crystal  method  total energy change from the initial state [eV]
Si: silicon with 3 O added and 1 Si removed, structure 4a8bca  Ours   (PBEsol)  0.38